Calculated properties

Calculations on WInO4 (space group Cmmm) (+3% biaxial strain in the (001) plane, other dimensions held) with DFT (PBEsol) yield an electronic DOS in a window of about ±0.2 eV centered on the Fermi energy of 0.217 states/eV per atom, a ΔE vs. the undeformed cell of 26.97 meV per atom and an average in-plane normal stress (+ tensile, − compressive) of 10.97 GPa.

With BLYP, we obtain for Li7P (space group Fm-3m, #225) an electronic DOS in a window of about ±0.2 eV centered on the Fermi energy of 0.400 states/eV per atom.